1. [AlCl(H₂O)₅]²⁺ in aqueous solution, octahedral coordination, spin singlet: B3LYP-D4/C-PCM with no outer waters highest harmonic wavenumber 3813 cm-1
2. molecule of C₂H₅NO₂ in an aqueous environment, singlet, protonated at amine N; ligand, in any protonation state: glycinate: B3LYP-D4/C-PCM with no outer waters highest harmonic wavenumber 3501 cm-1
3. [Ga(C₂H₇NO)(OH)(H₂O)₃]²⁺ in aqueous solution, octahedral, singlet, ligand bound by 1 alcohol OH and 1 amine N, protonated at coordinated alcohol O; ligand, in any protonation state: ethanolamine: B3LYP-D4/C-PCM with no outer waters highest harmonic wavenumber 3814 cm-1
4. aqueous [As(OH)₃] complex, TPY-3 geometry, singlet spin state: B3LYP-D4/C-PCM with no outer waters highest harmonic wavenumber 3767 cm-1